Calculated properties

* initially bare Al(110), then modified (added Br: 4.4 per nm²), recoil ejection of AlBr from the surface, kick along the outward normal to the group AlBr as a whole with ligands that it shared with its neighbours, which has 7 Al-Al and 1 Br-Al bonds to the surface and whose Al lies 2.40 Å below the highest atom, 0.90 nm² cell at 0 K, one trajectory after a recoil of 2.917 eV: r2SCAN molecular dynamics rise of the AlBr (at 280.56 fs) 3.52 Å